Simulation summary

amorphous SiO2 with a surface OH density of 4.1 nm⁻², etch step (*O)2SiF2 + CHF3(g) → (*O)SiF3 + *OCHF2 (CHF3 breaking the Si-O back bond; once the site has reacted with 1 HF), at the Si that starts bonded to F at 1.57, F at 1.58, O at 1.60 and O at 1.61 Å, whose 1.61 Å bond breaks, 1.45 nm² cell / transition-state theory on HSE06-D3(BJ)//r²SCAN+rVV10 with a ωB97M-V cluster correction (remark: r2SCAN+rVV10 missed its lab check on barriers; one patch of a glass that a learned potential made; one site of one small amorphous model; the saddle may be that of another motion; the surface is metastable, as it has a lower form) / common logarithm of the rate in s⁻¹ per empty site for crossing the barrier from the gas at 1 Torr and 25 °C -35.7 / common logarithm of the rate in s⁻¹ per empty site for crossing the barrier from the gas at 1 Torr and 250 °C -19.8 / common logarithm of the rate in s⁻¹ per empty site for crossing the barrier from the gas at 1 Torr and 600 °C -11.1 / base-10 logarithm of the first-order rate constant in s⁻¹ for reaction of the adsorbed reactant at 25 °C -30.1 / base-10 logarithm of the first-order rate constant in s⁻¹ for reaction of the adsorbed reactant at 250 °C -12.3 / base-10 logarithm of the first-order rate constant in s⁻¹ for reaction of the adsorbed reactant at 600 °C -2.8